DFT results

The reaction Ge (second layer) + Si (top layer) → Ge (top layer) + Si (second layer) (direct exchange between the top two layers; the two bonded atoms swap places directly, with no adatom or vacancy to help) on clean Si(001)-2×1 (2.36 nm² cell) was studied in transition-state theory on RPBE//r2SCAN+rVV10 (remark: not checked against measurements; a bare dimer is flat rather than buckled in some state), where its log10 of the rate coefficient for crossing the barrier, in s⁻¹, at 400 °C equals 3.1, its log10 of the rate coefficient for crossing the barrier, in s⁻¹, at 600 °C equals 5.4, its log10 of the rate coefficient for crossing the barrier, in s⁻¹, at 800 °C equals 6.9 and its log10 of the rate coefficient for crossing the barrier, in s⁻¹, at 1000 °C equals 7.9.
The reaction O-MoCl4* + BH3 → O-MoHCl3* + BH2Cl (ligand swap with a co-reactant; following O-H* + MoCl5 → O-MoCl4* + HCl; the grafted Mo is bonded to one O of the surface) on silanol-terminated SiO2(101) in the α-cristobalite structure, αOH = 4.9 OH/nm² (single silanols only) (surface supercell of 1.63 nm²) was studied in transition-state theory on rev-vdW-DF2//r2SCAN+rVV10 (remark: not checked against measurements; the products lie above the transition state), where its log10 of the rate coefficient in s⁻¹ for crossing the barrier out of the adsorbed state at 400 °C equals 8.7.
Within transition-state theory on ωB97M-V//r2SCAN+rVV10 with a CCSD(T) cluster correction, the etch step (*Si)2(*SiH)SiH + HF(g) + H2O(g) → (*Si)(*SiH)SiHF + *SiH + H2O(g) (HF breaking the Si-Si back bond, with H2O as the proton's relay) on Si(100)-(2×1), with one H on each dimer atom (1.18 nm² cell) (remark: r2SCAN+rVV10 missed its lab check on barriers) is found to have a log10 of the unimolecular rate constant in s⁻¹ at 25 °C, adsorbed state to transition state of -19.2, a log10 of the unimolecular rate constant in s⁻¹ at 250 °C, adsorbed state to transition state of -6.3 and a log10 of the unimolecular rate constant in s⁻¹ at 600 °C, adsorbed state to transition state of 0.5.